Calculated properties

## InGaZnO₄ in a low-density amorphous state at 5.24 g/cm³, In atom (bonded to 6 O; 2.55 Å from the defect) at an O vacancy holding two H (charge +2; as one H on metal and a hydroxyl; the missing O was bonded to 1 In, 1 Ga and 1 Zn; nearest metals Ga at 1.6 Å, Zn at 2.0 Å, Zn at 3.0 Å, In at 3.0 Å and In at 3.6 Å)
LAK on r²SCAN geometries results
remark: such values missed their lab check, which had only other elements; a learned potential made the glass
quadrupole coupling C_Q of ¹¹⁵In: -237 MHz